DFT results

Ta5Rh [P4/mmm] by r²SCAN -> D(E) averaged from about 0.2 eV below to about 0.2 eV above EF 0.773 states/eV per atom, isotropically averaged Drude plasma energy 5.702 eV, intraband plasma frequency ωp (E ∥ ab) 6.322 eV, free-carrier plasma energy in the c direction 4.195 eV, product of resistivity and electron mean free path, averaged over directions 8.954 10⁻¹⁶ Ω m², ab-plane ρ × λ 7.139 10⁻¹⁶ Ω m²